- VMo3 (Immm), (010) surface, 8.7 Å film: HSE12s work function 4.65 eV
- ZrAu2 (I4/mmm, no. 139), (110) surface, 7.5 Å film: PBEsol work function 4.47 eV